First-principles data

Task: estimate the r2SCAN+rVV10 result for a 3-layer stack of MoSe2 in AbA BcB CbC stacking (sites lettered from the bottom, anions in capitals).
Answer: distance between neighboring atomic planes at the interface of layers 1 and 2 from the bottom 3.250 angstrom and distance between neighboring atomic planes at the interface of layers 2 and 3 from the bottom 3.250 angstrom

Task: estimate the HSE result for Cl(C)–V(Si) in 4H-SiC in P6₃mc (4H polytype, charge +2, spin 3/2, on the hexagonal site of Si and the quasi-cubic site of C, about Cs symmetry, nucleus: Cl with 3 Si at 2.29 to 2.34 Å, part of the defect, 3.04 Å from the atom with the most spin) (remark: a state with opposed spins is lower; the ground state is unsure; the isotropic part lacks core polarization; in a test radical the isotropic part was over 25% off the all-electron value).
Answer: smallest-magnitude principal value of the ³⁵Cl hyperfine tensor 16.2 MHz, chlorine-35 hyperfine interaction principal value of second-largest magnitude 16.5 MHz and largest-magnitude principal component of A(³⁵Cl) 22.4 MHz

Task: estimate the r2SCAN-D4/SMD//B3LYP-D4 result for Ge–H bond oxidation in GeH₂(GeH₃)-H (germanium cluster model) by aqueous H₂O₂ (oxidation in a single elementary step, 1 molar etchant, 3 more waters included explicitly) (remark: this method missed its lab check; the change with temperature is unreliable; B3LYP-D4 and ωB97M-V disagree, so the saddle may be misplaced; ωB97M-V's barriers for Ge and SiGe are far above those from measured etch rates).
Answer: log10 k (Eyring, per bond, k in s⁻¹, 80 °C, 1 M etchant) -2.1

Q: What does harmonic transition-state theory on r2SCAN+rVV10//rev-vdW-DF2 give for the splitting of Ir(acac)2 adsorbed on Ir(211) into surface-bound Ir(CH₃C(O)CC(CH₃)O)(acac) and one H adatom (acac: acetylacetonate) (remark: the same calculation in rev-vdW-DF2 missed its lab check on barriers)?
A: The log10 k_f(200 °C) in s⁻¹ is 7.5, the log10 k_f(300 °C) in s⁻¹ is 8.6, the log10 k_f(400 °C) in s⁻¹ is 9.3 and the log₁₀(k_−1/s⁻¹), reverse step, per site with θ = 1 for each reacting adsorbate, T = 300 °C is 1.0.

Q: What does r²SCAN give for Ru at a Σ = 5 (001) twist boundary in fcc Cu (Γ = 1/0.64 atoms/nm²) (remark: only its sign was checked against measurements)?
A: The change in Griffith work of interfacial separation per solute atom (Rice-Wang, negative if embrittling), solute kept at the site where cleavage finds it is 0.67 eV and the change in work of separation per unit area (solute left in its as-cleaved position) is 0.17 J/m2.

Task: estimate the r2SCAN+rVV10 result for aniline adsorbed on Ru(0001), with a quarter layer of O in hcp hollows (2×2) (coverage 0.99 per nm², intact).
Answer: slab deformation energy 0.07 eV, energy cost of distorting the adsorbate from its free geometry to its adsorbed geometry 0.04 eV, interaction energy of adsorbate and substrate frozen in their adsorbed geometries -1.88 eV and nonlocal dispersion contribution to the adsorption energy -0.57 eV

Task: estimate the ωB97M-V/SMD//B3LYP-D4 result for the transition state in the aqueous cleavage of the Zn-O bond of Zn(OH)(H2O)2-OIn(OH)2(H2O) (a cluster model of an oxide of In, Ga, Zn or Sn, such as IGZO or ITO) by acid hydrolysis with H3O⁺ (3 further explicit waters, etchant at 1 mol/L, hydrolysis; at this point: Zn-O breaks).
Answer: IAO partial charge of the central Zn 1.57 e and IAO charge q(O) of the leaving atom -0.95 e

Task: estimate the rev-vdW-DF2 result for CH₂CC dissociation into CH₂ and C2 on the Si-terminated (011) surface of MnP-type RhSi (lattice axes b < a < c).
Answer: d_TS(C–C) of the breaking bond 2.01 angstrom, imaginary frequency of the transition state (magnitude, rigid slab) 313 cm-1, net Bader charge on the adsorbate in the activated complex -1.65 e and ZPE correction to the forward barrier -0.08 eV

Task: estimate the r2SCAN ΔSCF on r2SCAN+rVV10 geometries result for an N atom (bonded to 3 F, and to Ru of the surface) of intact adsorbed NF3 on bare, unpassivated (110) RuAl (surface coverage 1.00 nm⁻²) (remark: not checked against measurements; at best metastable, as a reacted form is lower).
Answer: N 1s CLS relative to N coordinated to 3 F in an isolated NF₃ molecule, with the pre-adsorption surface work function added -5.39 eV, initial-state N 1s binding energy shift (vs. N bound to 3 F in gaseous NF₃, work function of the adsorbate-free surface added) 0.39 eV and core-hole screening part of ΔE_B(N 1s) relative to N coordinated by 3 F in NF₃(g), with the adsorbate-free work function Φ added -5.78 eV

Q: What does r2SCAN+rVV10 give for EtSH adsorbed on Si(100)-(2×1), with one NH2 and one H on each dimer, and every NH2 on the same side of the row (coverage 0.85 × 10¹⁴ cm⁻², molecular state)?
A: The slab deformation energy is 0.04 eV, the energy cost of distorting the adsorbate from its free geometry to its adsorbed geometry is 0.00 eV, the interaction energy of adsorbate and substrate frozen in their adsorbed geometries is -0.44 eV and the nonlocal dispersion contribution to the adsorption energy is -0.22 eV.

Q: What does r²SCAN give for an O atom (neighbours Ga at 1.85 Å (which has 4 O), Ga at 1.89 Å (4 O), In at 2.06 Å (4 O); 2.78 Å from the defect) at an O vacancy (charge +1; the missing O was bonded to 2 In and 1 Ga; nearest metals Ga at 2.0 Å, In at 2.1 Å, In at 2.2 Å, Ga at 3.7 Å and In at 3.7 Å) in amorphous oxide of In and Ga in the atomic ratio 1:1 (remark: not checked against measurements; a learned potential made the glass; this form is never the stable one in HSE06)?
A: The oxygen-17 isotropic hyperfine coupling (HFC) is -57.0 MHz, the smallest-magnitude principal value of the ¹⁷O hyperfine tensor is -49.3 MHz, the principal ¹⁷O hyperfine coupling constant of intermediate magnitude is -49.6 MHz and the ¹⁷O hyperfine tensor eigenvalue of greatest magnitude is -72.2 MHz.

Task: estimate the ωB97M-V//ωB97X-D3(BJ) result for the OAc⁻ + Mo(OAc) fragmentation channel in DEA to gaseous Mo(OAc)₂ (remark: not checked against measurements).
Answer: thermodynamic energy threshold E_thr at 0 K 2.30 eV

Task: estimate the ωB97M-V//r2SCAN+rVV10 result for hexafluorobutadiene adsorbed on hydroxylated bixbyite Y2O3(111), with 3.1 bridging OH per nm² (coverage 0.52 × 10¹⁴ cm⁻², molecular state) (remark: not checked against measurements; at best metastable, as a reacted form is lower in r2SCAN+rVV10).
Answer: ΔE_ads (negative means binding) -2.24 eV

Task: estimate the PBEsol ΔSCF on r2SCAN+rVV10 geometries result for a C atom (bonded to 3 H and C; C-C 1.52 Å) of intact adsorbed acetylacetone (enol) on clean β-Si₃N₄(0001) surface (surface coverage 0.67 nm⁻²) (remark: not checked against measurements; the surface is metastable, as it has a lower form; at best metastable, as a reacted form is lower).
Answer: ΔE_B(C 1s) relative to C bound to 3 H and C (non-H neighbor at 1.49 Å) in the free Hacac molecule -0.48 eV

Q: What does r²SCAN give for the point defect Cuᵢ in Ca1 F2 in Fm-3m (lowest-energy structure on the migration pathway) (remark: not checked against measurements)?
A: The trace of the relaxation volume tensor for q = +1, E_F at the VBM is 8.3 Å3 and the defect relaxation volume in charge state +1 at E_F = E_CBM is 19.0 Å3.

Q: What does LC-ωPBE-D3(BJ)/SMD//B3LYP-D4 give for the aqueous cleavage of the B-O bond of [B(OH)F2-OSiH3]⁻ (a cluster model of borosilicate glass) by water (3 further explicit waters, in pure water, dissociative path) (remark: this method missed its lab check; the change with temperature is unreliable; rough, as its top isn't a saddle)?
A: The log10 of the per-bond transition state theory rate in s⁻¹ at 80 °C in pure H2O is -5.2 and the log10 of the per-bond transition state theory rate in s⁻¹ at 160 °C in pure H2O is -3.2.

Q: What does HSE give for a Ge dangling bond (backed by two Ge and one Si) near the interface of SiO2 on relaxed Si0.25Ge0.75(001) (0.5 Å into the Si0.25Ge0.75 from interface 2) (remark: one site in one model; this method failed its lab check on Si and SiC)?
A: The vertical CTL from q = 0 to q = -1 with respect to the Si₀.₂₅Ge₀.₇₅ VBM is 0.85 eV, the Franck-Condon relaxation energy in charge state -1 after the vertical transition from 0 is 0.51 eV, the vertical CTL from q = -1 to q = 0 with respect to the Si₀.₂₅Ge₀.₇₅ VBM is -0.15 eV, the Franck-Condon relaxation energy in charge state 0 after the vertical transition from -1 is 0.48 eV and the mass-weighted structural difference between the equilibrium geometries in charge states 0 and -1 is 4.5 amu^½ Å.

Q: What does HSE06 ΔSCF on r2SCAN+rVV10 geometries give for a surface O atom (bonded to Zn and Ga, and to Al of the adsorbate; 0.5 Å below the adsorbate-free surface's top heavy atom) beside intact adsorbed AlCl3 on amorphous InGaZnO₄ with 6.9 OH groups/nm² (surface coverage 0.86 nm⁻²) (remark: its lab check passed, but had no case like this; one small patch, and a learned potential made the glass; the surface is metastable, as it has a lower form; a bond of the surface opens)?
A: The O 1s binding energy (referenced to the vacuum level of the adsorbate-free surface, calibrated to one measured line) is 535.44 eV and the O 1s binding energy shift relative to the substrate peak is 0.90 eV.

Task: estimate the r2SCAN+rVV10//rev-vdW-DF2 result for surface decomposition of CH₃N* to CH₂N* + H* on the Al termination of Al₃Ti(110) (remark: not checked against measurements).
Answer: reaction energy for separately adsorbed reactants and products 0.57 eV

Task: estimate the transition-state theory on rev-vdW-DF2//r2SCAN+rVV10 result for the reaction [C2H2N3]* + MoO2Cl2 → Cl* + [C2H2N3]MoO2Cl* at a full inhibitor layer of 1,2,4-triazole (bound by triazole → C2H2N3* + ½ H2; 5.6 per nm²) on pristine (100) surface of TiN (in-plane cell area 1.78 nm², pressure of the gas 10 Pa) (remark: not checked against measurements; from a constrained structure, not a true saddle; its electronic state is in doubt; with estimated vibrations).
Answer: log10 of the rate constant from the adsorbed state in s⁻¹ at 400 °C -22.3

Task: estimate the r²SCAN result for an In atom (neighbours O at 2.13, 2.15, 2.18, 2.18 and 2.36 Å; H at 1.94 Å; nearest metal In at 3.28 Å; 1.94 Å from the defect) at an O vacancy holding one H (charge +1; as H on metal; the missing O was bonded to 4 In; nearest metals In at 2.0 Å, In at 2.1 Å, In at 2.4 Å, In at 2.4 Å and In at 3.7 Å) in amorphous In2O3 (remark: not checked against measurements; a learned potential made the glass; without the cell's charged background, about 0.2 eV higher per unit of positive charge; with the core hole its sign may differ).
Answer: initial-state In 1s binding energy relative to the average for indium in the defect-free film 0.30 eV and In 1s binding energy shift in the initial-state approximation, relative to the same atom without the defect 0.28 eV

Task: estimate the HSE06 on r2SCAN geometries result for the (111) ISF in As1 Ga1 in F-43m (ε_zz = −3% (z ∥ plane normal), enthalpy at the corresponding fixed σ_zz, repeat distance 44 Å) (remark: not checked against measurements; a shift away from the gap comes only from the repetition).
Answer: computed BGN 0.116 eV, valence-band offset relative to the perfect crystal (positive when the edge is higher) -0.010 eV and ΔE_c relative to the perfect crystal (positive = higher in energy) -0.126 eV

Task: estimate the PBEsol on HSE06 geometries result for B(Si)–C(O) in low quartz (SiO₂) (charge -1, spin 1, about C1 symmetry, nucleus: C with 1 B at 1.59 Å and 1 Si at 1.78 Å, part of the defect and with the most spin).
Answer: ¹³C isotropic hyperfine parameter a_iso 72.1 MHz, ¹³C anisotropic hyperfine parameter b (A∥ = a + 2b) -35.1 MHz and ∫(ρ↑ − ρ↓) dV over the atom's Voronoi cell 1.602 electrons

Q: What does r2SCAN molecular dynamics give for the recoil ejection of Al from the surface of bare Al(111) (kick along the outward normal to the Al atom, which has 9 Al-Al bonds to the surface and is outermost, 0.83 nm² cell at 0 K) (remark: this method missed its lab check on differences between elements' cohesive energies)?
A: The minimum recoil energy for ejection is 4.41 eV and the E_th(recoil)/E_removal(frozen atoms) is 1.05.